1. monoclinic VAu [P2₁/m], (010) surface, 5.5 Å thick: HSEsol+SOC (remark: doubtful: it includes the strain energy of another functional's geometry) γ_surf 1.54 J/m2
2. rhombohedral Ti₂GaC [R3̄m], (112̄0) surface, 9.1 Å thick: MS1 (remark: doubtful: it includes the strain energy of another functional's geometry) γ_surf 2.57 J/m2
3. Ni2B [Fm-3m], (311) surface, 8.7 Å film: DFT-HSE06 (remark: doubtful: it includes the strain energy of another functional's geometry) γ_surf 2.39 J/m2
4. SrLa2 [P-3m1], (10-10) surface, 16.4 Å film: DFT-PBEsol γ_surf 0.66 J/m2
5. orthorhombic Ta₅Ru₆Cu [Immm], (001) surface, 6.6 Å thick: DFT-HSE06 (remark: doubtful: it includes the strain energy of another functional's geometry) γ_surf 2.92 J/m2
6. Co8In [I4/mmm], (001) surface, 3.6 Å film: DFT-HSE06 (remark: doubtful: it includes the strain energy of another functional's geometry) γ_surf 1.51 J/m2
7. orthorhombic Ba₂HgSbBi [Cmc2₁], (100) surface, 9.8 Å thick: DFT-PBEsol γ_surf 0.59 J/m2
8. tetragonal MgLaRhSi₂ [I4̄m2], (100) surface, 6.2 Å thick: DFT-r2SCAN γ_surf 1.51 J/m2
9. tetragonal Ba₂Y₂Bi₂S [I4/mmm], (100) surface, 12.9 Å thick: DFT-PBEsol γ_surf 0.63 J/m2
10. monoclinic BaS₂ [C2/c], (010) surface, 4.7 Å thick: DFT-PBEsol γ_surf 0.45 J/m2
11. Ti2PtAl3 [Cmmm], (010) surface, 12.0 Å film: r2SCAN+SOC (remark: doubtful: it includes the strain energy of another functional's geometry) γ_surf 1.97 J/m2
12. L12 Fe₃Ga [Pm3̄m], (311) surface, 5.4 Å thick: DFT-r2SCAN γ_surf 2.27 J/m2
13. tetragonal FePtNi₂ [I4̄m2], (100) surface, 3.6 Å thick: DFT-PBEsol γ_surf 2.53 J/m2
14. orthorhombic CaYPt₂ [Amm2], (110) surface, 10.0 Å thick: PET-OMAD-S (machine-learned potential) γ_surf 0.92 J/m2
15. IrCo2Ni2Al5 [P4mm], (110) surface, 8.2 Å film: r2SCAN+rVV10 (remark: doubtful: it includes the strain energy of another functional's geometry) γ_surf 2.28 J/m2
16. tetragonal Ta₃In [P4/mmm], (110) surface, 12.1 Å thick: DFT-r2SCAN γ_surf 2.07 J/m2
17. monoclinic ScHf₂Zr₃N₆ [C2/m], (010) surface, 4.8 Å thick: DFT-PBEsol γ_surf 3.28 J/m2
18. tetragonal Na₂AgCl₃ [I4/mmm], (110) surface, 11.1 Å thick: WC (remark: doubtful: it includes the strain energy of another functional's geometry) γ_surf 0.16 J/m2
19. monoclinic RbAgO₂ [C2/c], (100) surface, 16.3 Å thick: HISS (remark: doubtful: it includes the strain energy of another functional's geometry) γ_surf 0.48 J/m2
20. BaAuO2 [P63/mmc], (11-20) surface, 4.2 Å film: DFT-PBEsol γ_surf 0.38 J/m2
21. orthorhombic MgY₆Ru₅ [Immm], (001) surface, 14.4 Å thick: DFT-HSE06 (remark: doubtful: it includes the strain energy of another functional's geometry) γ_surf 1.71 J/m2
22. Hg3Se2Te [Cc], (010) surface, 6.7 Å film: Stillinger-Weber (force field) γ_surf 0.48 J/m2
23. TlGeI3 [Pnma], (010) surface, 6.5 Å film: DFT-PBEsol γ_surf 0.20 J/m2
24. tetragonal GaAl₂N₃ [I4̄m2], (100) surface, 7.8 Å thick: HISS (remark: doubtful: it includes the strain energy of another functional's geometry) γ_surf 2.41 J/m2